DFT results

Task: estimate the MACE-MPA-0+D3(BJ) (machine-learned potential) result for BaSrZr$_{2}$O$_{6}$ (P4/mmm) (-0.8% (110) biaxial strain).
Answer: volume 15 Å³ per atom

Q: What does WC give for Mn2Ag4GaPb (R-3m)?
A: The density of states within about 0.2 eV of the Fermi level is 0.349 states/eV per atom, the spin polarisation near the Fermi level is -23.53 % and the largest spin moment on one atom is 4.119 μB.

Task: estimate the DFT (PBE) result for InGaAl2O6 (No. 146) (at p = 2 GPa).
Answer: lattice constant a 5.066 Å, lattice constant c 13.52 Å, density 5.547 g/cm³, mean distance to the nearest neighbour 1.933 Å, shortest distance from Ga to its first shell of neighbours 1.934 Å and longest distance from Ga to its first shell of neighbours 2.118 Å

Q: What does PET-OMAD-S (machine-learned potential) give for RbGaCuAs$_{2}$ (P-4m2)?
A: The volume is 26 Å³ per atom.

Q: What does DFT (PBE) give for ordered Sn$_{0.25}$Ge$_{0.75}$ (R3m)?
A: The volume is 27 Å³ per atom.

Q: What does rev-vdW-DF2 give for SnWSe4 (P2/m) (at 2 GPa)?
A: The longest distance from W to its first shell of neighbours is 2.566 Å and the change in volume is -4.678 %.

Task: estimate the DFT (PBEsol) result for Cs$_{2}$O$_{6}$IBr (Cm).
Answer: energy of formation -1.0 eV per atom

Q: What does DFT (PBEsol) give for SiO$_{2}$ (silicon(IV) oxide) (P6$_{2}$22) (+1% (0001) biaxial strain)?
A: The energy relative to the unstrained cell is 1.179 meV/atom and the mean in-plane stress, positive in tension is 1.407 GPa.